compound; space group; system; theory; remark; ¹⁷⁷Hf Fermi contact hyperfine interaction [MHz]; ¹⁷⁷Hf dipolar HFC A_dip (A∥ = A_iso + 2A_dip) [MHz]
HfZrO4; Pc; C on O's site, polar orthorhombic phase, Hf and Zr in alternate (001) planes, charge +1, spin 1/2, on the O site with 2 Hf and 2 Zr at a mean 2.19 Å, about C1 symmetry, nucleus: Hf with 6 O at 2.06 to 2.25 Å and 1 C at 2.36 Å, 2.36 Å from the atom with the most spin; r²SCAN on HSE06 geometries; "this charge is never the stable one; the isotropic part lacks core polarization"; 70.1; 6.99
monoclinic HfO2; P2_1/c; Hf-site Mo, charge -1, spin 3/2, about C1 symmetry, nucleus: Hf with 7 O at 2.05 to 2.26 Å, 3.38 Å from the atom with the most spin; PBEsol on HSE06 geometries; "hardly checked against measurements for such a metal; the isotropic part lacks core polarization"; 5.67; -0.15